First-principles data

When loss of one F atom from adsorbed AlClF to the surface, forming AlCl* and F*, on Al-terminated Ni2Al3(10-11) is calculated with optB88-vdW//rev-vdW-DF2 (remark: this method puts whole depositions too far uphill), the reaction energy (each species adsorbed separately) is -0.29 eV.